First-principles data

Within DFT-LDA, Sn7Ge3PbSi (space group P3m1) (at 3 GPa) is found to have a volume per atom of 28 Å³/atom.